DFT results

Task: estimate the DD-RSH-CAM result for LaO6PbSb (space group P312) ((11-20) biaxial strain, ε = +1%).
Answer: computed smallest valence-to-conduction band gap at the same k-point 5.048 eV

Q: What does N12 give for Li2O4RhTl (space group P2/m)?
A: The computed smallest valence-to-conduction band gap at the same k-point is 1.074 eV.

Task: estimate the DD-RSH-CAM result for AlB5N6 (space group P3m1) (at 5 GPa).
Answer: computed smallest valence-to-conduction band gap at the same k-point 7.211 eV

Q: What does r2SCAN+D3(BJ)-ATM give for AgRhS2 (space group P-3m1) (on the lattice of NaRhS2)?
A: The computed smallest valence-to-conduction band gap at the same k-point is 0.679 eV.

Task: estimate the optB86b-vdW result for Cu2MgS3SiTe (space group Cm).
Answer: computed smallest valence-to-conduction band gap at the same k-point 1.210 eV

Q: What does r2SCANh give for ZnAl2SnN4 (space group Pm)?
A: The computed smallest valence-to-conduction band gap at the same k-point is 2.016 eV.

Task: estimate the GGA-PBEsol result for Be2N3P (space group Cmc21).
Answer: computed smallest valence-to-conduction band gap at the same k-point 4.911 eV

Task: estimate the rVV10 result for AlSiTe (space group R-3m).
Answer: computed smallest valence-to-conduction band gap at the same k-point 0.957 eV

Task: estimate the TASK result for ordered ZnS0.25Se0.75 (space group P-43m).
Answer: computed smallest valence-to-conduction band gap at the same k-point 3.022 eV

Task: estimate the revM06 result for BaSr2Ga4O9 (space group R32) (on the lattice of BaSr2In4O9).
Answer: computed smallest valence-to-conduction band gap at the same k-point 4.240 eV

Task: estimate the HSE result for hafnon (hafnium silicate) (uniaxially strained by +0.5% along [001]).
Answer: computed smallest valence-to-conduction band gap at the same k-point 7.631 eV, strain energy 0.342 meV/atom and uniaxial stress (tension positive) 2.024 GPa

Q: What does HSE06+D3(BJ) give for As3BiS2Te4 (space group R3m)?
A: The computed smallest valence-to-conduction band gap at the same k-point is 0.607 eV and the reciprocal of the direction-averaged inverse hole effective mass is 0.103 m_e.

Task: estimate the HLE17 result for BeZnSe2 (space group R3m).
Answer: computed smallest valence-to-conduction band gap at the same k-point 3.205 eV

Task: estimate the rev-vdW-DF2 result for K2NbO6Ta (space group Imm2) ((010) biaxial strain, ε = +2%).
Answer: computed smallest valence-to-conduction band gap at the same k-point 2.416 eV

Task: estimate the HSE06+D3 result for Cd4Cl3FAt4 (space group I-42m).
Answer: computed smallest valence-to-conduction band gap at the same k-point 1.512 eV

Task: estimate the PBE0 result for scheelite strontium tungstate.
Answer: computed smallest valence-to-conduction band gap at the same k-point 6.667 eV

Q: What does HSE give for As2CsKMg2 (space group P4mm)?
A: The computed smallest valence-to-conduction band gap at the same k-point is 1.788 eV.

As measured, unstrained GaN (P63mc) has a band gap of 3.42 eV (direct).
Task: estimate the HSE result for gallium nitride (GaN) (+6.75% [11-20]/[1-100] shear strain).
Answer: computed smallest valence-to-conduction band gap at the same k-point 2.967 eV

Task: estimate the HSE result for CaNb2O6 (space group C2/m) (-1% biaxial strain in the (001) plane).
Answer: computed smallest valence-to-conduction band gap at the same k-point 5.408 eV, strain energy 1.967 meV/atom and avg. in-plane stress (+ = tension) -2.286 GPa

Q: What does RS-DDH give for AcKSe2 (space group R-3m) ((0001) biaxial strain, ε = -2%)?
A: The computed smallest valence-to-conduction band gap at the same k-point is 3.986 eV.

Task: estimate the GGA-PBEsol result for rubidium aluminate (RbAlO2) (space group I-42d).
Answer: computed smallest valence-to-conduction band gap at the same k-point 3.969 eV

Task: estimate the optPBE-vdW result for BeCdSeTe (space group Pmm2).
Answer: computed smallest valence-to-conduction band gap at the same k-point 0.926 eV

Q: What does HSE give for B2NP (space group P-4m2)?
A: The computed smallest valence-to-conduction band gap at the same k-point is 2.241 eV.

Q: What does MGGAC give for Cd2O6SbY (space group R3) (+1.5% [0001]/[11-20] shear strain)?
A: The computed smallest valence-to-conduction band gap at the same k-point is 2.832 eV.